Calculated properties

We ran LAK + Landauer transport on asymmetric coincidence-site-lattice boundary Σ23 (5 -14 3)/(-5 -13 6) in bcc Mo, misoriented by 40.5°, with interstitial C (site ranked 8 of 82 from the most stable by a learned potential, 0.66 solute atoms per nm²) (remark: the same calculation in r2SCAN missed its lab check on pure metals' clean boundaries) and found that its Δγ_GB (specific resistance change from the clean GB) is 0.081 fΩ m², its area-normalized resistance is 1.06 fΩ m², its mean electron reflectivity seen from the (5 -14 3) grain is 55.7 %, its mean electron reflectivity seen from the (-5 -13 6) grain is 54.9 % and its areal Landauer conductance is 0.5238 ×10¹⁵ S/m².

We ran r2SCAN + Landauer transport on Ru at the Σ11 (113) symmetric tilt boundary about [1-10] in fcc Cu (substituting for Cu, 4.72 solute atoms per nm²) (remark: this method missed its lab check on pure metals' clean boundaries; the solute hardly binds there; the solute's site lies off the boundary plane; may not be converged) and found that its Δγ_GB (specific resistance change from the clean GB) is 0.543 fΩ m², its area-normalized resistance is 0.608 fΩ m², its average probability of electron reflection is 40.8 % and its areal Landauer conductance is 0.6713 ×10¹⁵ S/m².